Simulation summary

Formula & Space group & System & Functional & Result \\
\hline
rhombohedral MgSn$_{4}$Se$_{5}$ & R$\bar{3}$m, #166 & (0001) plane strained biaxially by -0.5% & DFT-PBEsol & lowest optical phonon at the zone centre (negative if imaginary) 41.76 cm⁻¹ \\
Au3AsTe4 & I-42m & +0.75% biaxial strain in the (001) plane & DFT-PBEsol & lowest optical phonon at the zone centre (negative if imaginary) 27.08 cm⁻¹ \\
InAl2P2N & Imm2 & - & DFT (r2SCAN) & lowest optical phonon at the zone centre (negative if imaginary) 125.9 cm⁻¹; mean lattice thermal conductivity at 300 K 29.70 W/(m K); mean lattice thermal conductivity at 300 K with a single isotope of each element 29.78 W/(m K) \\
Ru2Ni & P-62m & - & MACE-MPA-0 (machine-learned potential) & lowest optical phonon at the zone centre (negative if imaginary) 125.9 cm⁻¹ \\